Calculated properties

- AlMgPd2 (space group P4/mmm): LAK (remark: doubtful: the cell and its end members may not have kept one structure) alloy formation enthalpy from the Pm-3m parent compounds PdAl and PdMg -25.33 meV atom⁻¹